DFT results

Task: estimate the DFT (r2SCAN) result for the (10-10) surface of rhombohedral NiPtFe<sub>2</sub> [R-3m, no. 166] (4.5 Å thick layer).
Answer: density of states within about 0.2 eV of the Fermi level 0.730 states/eV per atom, spin polarisation near the Fermi level -58.41 % and largest spin moment on one atom 3.184 μB

Task: estimate the DFT-PBEsol result for orthorhombic ordered CaMgSi<sub>0.5</sub>Ge<sub>0.5</sub> [Imma, no. 74].
Answer: energy of mixing from CaMgGe and CaMgSi in the P4/nmm structure 0.026 meV/atom

Q: What does DFT-PBEsol give for the point defect Se<sub>Te</sub> (site 5 of 7) in monoclinic Hg<sub>4</sub>CdMg<sub>2</sub>Te<sub>7</sub> [Cm, no. 8] (1 out of 21)?
A: The computed gap between filled and empty levels is 0.000 eV.

Task: estimate the DFT (r2SCAN) result for orthorhombic Tl<sub>4</sub>CsI<sub>5</sub> [Immm, no. 71] (remark: doubtful).
Answer: hole mass (harmonic mean over directions) 0.762 m_e

Q: What does DFT (LDA) give for the (101) surface of tetragonal ZnPd<sub>3</sub>Mg<sub>2</sub> [P4/mmm, no. 123] (11.4 Å thick layer)?
A: The computed band gap is 0.0 eV.

Q: What does MS1 give for the (001) surface of monoclinic Bi<sub>4</sub>Pt<sub>2</sub>Rh [C2/m, no. 12] (12.1 Å thick layer)?
A: The work function is 4.2 eV.

Q: What does DFT (r2SCAN) give for the point defect Cd<sub>Tl</sub> in monoclinic ZrTl<sub>2</sub>Br<sub>6</sub> [C2/m, no. 12] (1 out of 8)?
A: The net spin moment of the cell is 1 μB and the largest spin moment on one atom is 0.444 μB.

Q: What does SevenNet-0 (machine-learned potential) give for the point defect Ca<sub>Y</sub> (next to 6 Zn) in hexagonal SnZnY [P6<sub>3</sub>/mmc, no. 194] (1 out of 12)?
A: The substitution energy is 0.4 eV.